DFT results

- amorphous Hf44Y31Al25 oxide: r2SCAN+rVV10 (remark: a learned potential made the glass; this method failed its lab check; its conductivities tend to be low) Allen-Feldman thermal conductivity at 300 K 0.842 W/mK, thermal diffusivity D at T = 300 K 0.344 mm²/s
- Zn₀.₇₇Ge₀.₁₃Si₀.₁O₁.₂₃ glass: r2SCAN+rVV10 (remark: a learned potential made the glass; this method failed its lab check; its conductivities tend to be low) Allen-Feldman thermal conductivity at 300 K 0.713 W/mK, thermal diffusivity D at T = 300 K 0.271 mm²/s